DFT results

compound & space group & system & method & remark & result & measured \\
\hline
Zr3SnS8 & P-3m1 & sheet, 2 layers & PBE+D3(BJ) & - & average distance from each atom to its closest neighbor 2.568 angstrom; distance between the outermost atomic planes 8.732 angstrom; average layer spacing d_avg 5.778 angstrom & - \\
cubic TaC & - & (001) facet, 9.0 Å thin film & RPBE & - & DOS near EF (about ±0.2 eV) 0.304 states/eV per atom & - \\
hexagonal MoW2N3 & P-6m2 & titanium-for-tungsten substitution, 1-in-8 replacement & DFT (PBEsol) & - & substitution energy -4.10 eV & - \\
trigonal Ni2Ge3 & P-3m1 & (10-10) facet, 10.5 Å thin film & WC & - & DOS near EF (about ±0.2 eV) 0.525 states/eV per atom & - \\
tetradymite-type Sb2SeTe2 & - & two-dimensional (2D) nanosheet, thickness 1 layer & PBE+D3(BJ) & - & formation energy per atom -0.11 eV atom⁻¹ & - \\
SnGeO2 & P4/nmm & neutral Sn vacancy, 32-atom cell, from the pure elements & DFT-LDA & - & formation enthalpy 2.96 eV & - \\
monoclinic GaAl5Sb6 & Cm & - & r2SCAN meta-GGA & - & average volume per atom 29.4 Å³ per atom & - \\
rhombohedral CaAsTe3 & R-3 & - & PBE+D3(BJ) & - & cell length a 7.299 angstrom; c lattice constant 21.23 angstrom; mass density 5.064 g/cc; average distance from each atom to its closest neighbor 2.683 angstrom; average layer spacing d_avg 7.077 angstrom & - \\
hexagonal BAs & P6_3/mmc & two-dimensional (2D) nanosheet, 2-layer-thick film & rev-vdW-DF2 & - & average distance from each atom to its closest neighbor 1.956 angstrom; distance between the outermost atomic planes 3.713 angstrom; average layer spacing d_avg 3.710 angstrom & - \\
monoclinic NiPdSi2 & P2_1/m & indium-for-palladium substitution, 1-in-8 replacement & DFT (PBE) & - & substitution energy 2.94 eV & - \\
W2MoSi6 & C2/m & (100) surface, 7.8 Å film & RPBE & doubtful: it includes the strain energy of another functional's geometry & γ_surf 2.38 J/m^2 & - \\
tetragonal Pd2SrGe2 & I4/mmm & (100) facet, 6.6 Å thin film & r2SCAN meta-GGA & - & average distance from each atom to its closest neighbor 2.624 angstrom; slab thickness d between the centres of the outermost atoms 4.512 angstrom; minimum distance between any two atoms 2.422 angstrom & - \\
orthorhombic Ga2InSb3 & Imm2 & - & PET-MAD-S 1.6+D3(BJ) (machine-learned potential) & - & θD from elastic constants 226.8 K & - \\
zinc-blende Si0.5Ge0.5 & - & (110) facet, hydrogen-terminated film, 9.8 Å thick & PW91+SOC & - & calculated band-gap energy 1.08 eV & Si0.5Ge0.5 (alloy, amorphous): optical gap 1.43 eV (film, hydrogenated a-Si,Ge:H, about 50 at.% Ge, magnetron sputtered, Tauc plot) \\
trigonal GaInScN3 & P3m1 & (11-20) facet, 7.9 Å thin film & DFT (PBEsol) & - & average distance from each atom to its closest neighbor 2.106 angstrom; slab thickness d between the centres of the outermost atoms 6.532 angstrom; minimum distance between any two atoms 2.005 angstrom & - \\
delta′-Al3Li & Pm-3m & (111) facet, 11.6 Å thin film & r2SCAN meta-GGA & - & WF 4.00 eV & - \\